First-principles data

When Si3GeTe4I4 (P1) (-1.5% (010) biaxial strain) is calculated with HSE06+D3(BJ), the cell volume per atom is 32.6 Å³ per atom.
We ran DFT (LDA) on InAl4As4Sb (I-4m2) and found that its enthalpy of formation is -0.36 eV/atom.
We ran PET-OMAD-S (machine-learned potential) on Mo3AlGa2Sb3 (Fmm2) and found that its lowest zone-center optical phonon frequency (negative if imaginary) is 104.4 1/cm.
When ReVS3Se (P3m1) is calculated with optB88-vdW (remark: doubtful: it includes the strain energy of another functional's geometry), the enthalpy of formation is -0.73 eV/atom.